DFT results

Within DFT-PBEsol, NbMoAgAl5 (Pmm2) is found to have an elastic Debye temperature θ$_{D}$ of 521.6 K.
C2GeSi7 (R3m) was studied in PET-OMAD-S (machine-learned potential) (remark: without LO-TO splitting), where its ω$_{max}$(Γ) equals 725 cm-1.